{"formula": "Y at a Hf site in the (110) twin boundary of the monoclinic HfO₂ polymorph", "case": "substituting on the most compressed Hf site, charge -1, one solute atom per 1.15 nm²", "xc": "DFT-r2SCAN", "remark": "not checked against measurements; no finite-size charge correction", "segregation energy from a substitutional site in bulk HfO2 (negative if bound) [eV]": 0.00}